Computed values

Compound, Functional, Remark, Energy of the substitutional Cl above the most stable state of Cl there [eV], Energy of the pair of substitutional Cl and a vacancy on Mo sites above the most stable state of Cl there [eV], Energy of the Cl interstitial or interstitialcy above the most stable state of Cl there [eV]
"bcc Mo Σ9 (114)[1-10] symmetric tilt grain boundary, Cl diffusion", RPBE, the same calculation in r2SCAN missed its lab check, 0.49, 1.34, 0.00